Computed values

Be4Se3S (P-43m), neutral beryllium vacancy defect (Vac(Be)), 64-atom host supercell; PBEsol+D3(BJ) (remark: doubtful: the moment doesn't fit the electron count, so bands are partly filled on this k-mesh); net spin magnetic moment per cell: 1.499 μB; largest on-site spin moment: 0.139 μB
Zn4Hg4S4TeSe3 (P3m1); DFT-PBE; formation energy per atom: -0.40 eV atom⁻¹
Sn3SiGeC3 (R3m), (11-20) surface, 3.6 Å film; PET-OMat-S (machine-learned potential); specific surface energy: 0.48 J/m²
InGa4P3As2 (R3m); DFT-PBE; computed E_g^dir: 0.926 eV
lithium fluoride, (001) surface, 4.0 Å thick; DFT-PBEsol; ionisation energy: 7.69 eV; vs measured: LiF (Fm-3m): ionisation energy = 12 eV (photoemission threshold, Eg + Ea)
HfZr2S6, 2D sheet; PW91; maximum zone-centre vibrational frequency of the computational cell: 331.1 1/cm
dizirconium silicide (I4/mcm), substitutional aluminum impurity at the silicon site (Al(Si)), 1 in every 8 substituted; DFT-PBEsol; unit-cell parameter a: 6.567 angstrom; cell parameter along the c axis: 5.285 angstrom; ⟨d⟩ from the doped site to its 10 NNs: 2.800 angstrom; relative variation of the volume per atom: 0.963 %
aluminum nitride, substitutional magnesium impurity at the aluminum site (Mg(Al)), 1 in every 18 substituted; DFT-PBE; net spin magnetic moment per cell: 0.924 μB; largest on-site spin moment: 0.137 μB
Ti2SiGe (C2/m), (010) surface, 3.6 Å thick; revPBE; computed band gap: 0.00 eV
SiGe (P63mc), neutral lithium interstitial (Li(i)), Si-rich environment, 32 atoms per supercell; DFT-r2SCAN; E_f: 0.32 eV
SnSi3C4 (P3m1); PET-MAD-S 1.6 (machine-learned potential); formation energy per atom: 0.07 eV atom⁻¹
rutile-type silica, (110) surface, 14.8 Å thick; DFT-r2SCAN; conduction band minimum below the vacuum level: 3.46 eV; vs measured: SiO2 (amorphous): electron affinity = 0.9 eV (298 K)
CoPtPd4Ni2 (R3m); WC; magnetization M: 0.55 Bohr magnetons per atom
titanium nitride, (001) surface, 10.6 Å thick; DFT-PBE; specific surface energy: 1.26 J/m²
sodium hydroxide (Pbcm), neutral hydrogen vacancy defect (Vac(H)), 24-atom host supercell; DFT-PBEsol; average displacement of first-nearest-neighbor atoms away from the defect site: 0.145 angstrom; maximum host-atom displacement: 0.209 angstrom
dihafnium sulfide (P63/mmc), (10-10) surface, 11.7 Å thick; DFT-PBE; specific surface energy: 2.03 J/m²